Computed values

## Mo₂SeTe₃ (Pm), +1% (001) biaxial strain
r2SCAN+D3(BJ) results
volume: 25 Å³/atom

## CrLaSrO₄ (P2₁2₁2₁)
PBE+U results
volume: 15 Å³/atom

## CoPtNi2Si4 (Pm), +1% biaxial strain in the (010) plane
GFN1-xTB (tight binding) results
remark: doubtful: it relaxed to a cell whose proportions differ from the given one's by over 8%
volume: 14 Å³/atom

## Ti₃NbSi₂Ge₂ (Pmmm)
PBE results
volume: 16 Å³/atom